| Compound | Space group | System | Method | Result | expt. |
|---|---|---|---|---|---|
| MgZn2S3 | R3m | (11-20) surface, 7.7 Å film | DFT (PBEsol) | ionization energy 6.22 eV | - |
| chalcopyrite copper indium selenide(110) surface | - | d_slab = 4.2 Å | DFT (PBE) | electron affinity 4.06 eV | CuInSe2 (chalcopyrite, I-42d): electron affinity = 4.6 eV (300 K) |